[TASK on r2SCAN geometries] SnO2:Ta (P42/mnm, 3.12% of Sn sites, [Ta] = 8.6×10²⁰ cm⁻³), neutral dopants arranged periodically, fixed undoped r2SCAN cell, without spin-orbit interaction (remark: not checked against measurements): mean energy of the second-lowest Ta d level in the conduction band (above the valence band edge) = 4.96 eV, bottom of the second-lowest Ta d level in the conduction band (above the valence band edge) = 4.61 eV, top of the second-lowest Ta d level in the conduction band (above the valence band edge) = 5.11 eV, filling of the second-lowest Ta d level in the conduction band = 0.0 %, share on Ta of the second-lowest Ta d level in the conduction band = 69 %
[TASK on r2SCAN geometries] SnO2 (P42/mnm) with Ta on 2.08% of the Sn sites (5.7×10²⁰ cm⁻³), periodic array of neutral dopants, at the undoped r2SCAN lattice, no spin-orbit coupling (remark: not checked against measurements): mean energy of the second-lowest Ta d level in the conduction band (above the valence band edge) = 4.89 eV, bottom of the second-lowest Ta d level in the conduction band (above the valence band edge) = 4.64 eV, top of the second-lowest Ta d level in the conduction band (above the valence band edge) = 5.06 eV, filling of the second-lowest Ta d level in the conduction band = 0.0 %, share on Ta of the second-lowest Ta d level in the conduction band = 63 %
[LAK on r2SCAN geometries] Ta-substituted R3m InGaZnO4 (Ga-site fraction 6.25%, dopant density 7.7×10²⁰ cm⁻³), Ga and Zn ordered into separate layers, periodic impurities in the neutral charge state, lattice vectors from r2SCAN before doping, SOC off (remark: not checked against measurements): mean energy of the second-lowest Ta d level in the conduction band (above the valence band edge) = 4.55 eV, bottom of the second-lowest Ta d level in the conduction band (above the valence band edge) = 4.45 eV, top of the second-lowest Ta d level in the conduction band (above the valence band edge) = 4.61 eV, filling of the second-lowest Ta d level in the conduction band = 0.0 %, share on Ta of the second-lowest Ta d level in the conduction band = 51 %